DFT results

With rev-vdW-DF2, we obtain for an ordered monolayer of the carboxylic acid C13H23F3O2 (R-COOH → RCOO* + H*, R = 12,12,12-trifluorododecyl, H* on a surface anion) on bare rutile TiO2(110) (surface density 2.61 molecules per nm², 1 in each cell) (remark: not checked against measurements; sensitive to the slab's thickness) a ΔE_rxn per molecule (vs uncoated surface + gas, negative if favourable) of -2.62 eV and a monolayer formation energy per unit area from the uncoated surface and the gas (negative if favourable) of -6.9 eV/nm².

Calculations on an ordered monolayer of the sulfonic acid C10H5F17O3S (R-SO3H → RSO3* + H*, R = 1H,1H,2H,2H-perfluorodecyl, H* on a surface anion) on bare (001)-oriented monoclinic ZrO2 surface (surface density 3.73 molecules per nm², 1 in each cell) with rev-vdW-DF2 (remark: not checked against measurements; the surface may rebuild to a lower form) yield a ΔE_rxn per molecule (vs uncoated surface + gas, negative if favourable) of -3.40 eV and a monolayer formation energy per unit area from the uncoated surface and the gas (negative if favourable) of -12.7 eV/nm².

Calculations on an ordered monolayer of the amine C18H39N (R-NH2 → RNH2*, R = octadecyl) on bare Ta(110) (5.21 molecules per nm², 2 per cell) with BEEF-vdW on rev-vdW-DF2 geometries (remark: not checked against measurements) yield a ΔE_rxn per molecule (vs uncoated surface + gas, negative if favourable) of -1.84 eV and a WF of the uncoated surface of 5.01 eV.

With BEEF-vdW on rev-vdW-DF2 geometries, we obtain for an ordered monolayer of the phosphonic acid C11H26NO3P (R-PO(OH)2 → RPO3H* + ½ H2, R = 11-aminoundecyl) on bare Ir(111) substrate (surface density 5.24 molecules per nm², 1 in each cell) (remark: not checked against measurements; a thicker slab probably binds a little more strongly) a ΔE_rxn per molecule (vs uncoated surface + gas, negative if favourable) of -1.12 eV.

Calculations on an ordered monolayer of the carboxylic acid C19H38O2 (R-COOH → RCOO* + H*, R = octadecyl, H* on a surface anion) on bare hexagonal La2O3(0001) (3.74 molecules per nm², 2 per cell) with r2SCAN+rVV10 on rev-vdW-DF2 geometries (remark: not checked against measurements; includes a rearrangement of the surface) yield a ΔE_rxn per molecule (vs uncoated surface + gas, negative if favourable) of -3.68 eV.

Calculations on an ordered monolayer of the phosphonic acid C8H19O3P (R-PO(OH)2 → RPO3* + H2, R = octyl) on clean NiAl(110) surface (surface density 3.46 molecules per nm², 2 in each cell) with optB88-vdW on rev-vdW-DF2 geometries (remark: not checked against measurements; the molecules pull a cation off the surface, and may etch it) yield a ΔE_rxn per molecule (vs uncoated surface + gas, negative if favourable) of -3.94 eV.

With BEEF-vdW on rev-vdW-DF2 geometries, we obtain for an ordered monolayer of the carboxylic acid C3H6O2 (R-COOH → RCOO* + ½ H2, R = ethyl) on bare Ag(111) substrate (surface density 4.63 molecules per nm², 1 in each cell) (remark: not checked against measurements) a ΔE_rxn per molecule (vs uncoated surface + gas, negative if favourable) of -0.16 eV and a WF of the uncoated surface of 4.65 eV.

Calculations on an ordered monolayer of the phosphonic acid C12H24F3O3P (R-PO(OH)2 → RPO3H* + H*, R = 12,12,12-trifluorododecyl, H* on a surface anion) on bare rutile SnO2(110) (3.11 molecules per nm², 2 per cell) with optB88-vdW on rev-vdW-DF2 geometries (remark: not checked against measurements; sensitive to the slab's thickness; a proton has passed between the heads, so the equation gives their average form) yield a ΔE_rxn per molecule (vs uncoated surface + gas, negative if favourable) of -4.77 eV.